compound  space group  theory  mean radius of the first coordination shell around the nickel site [Å]
Ni3CuAl4  P2/m  r²SCAN  2.596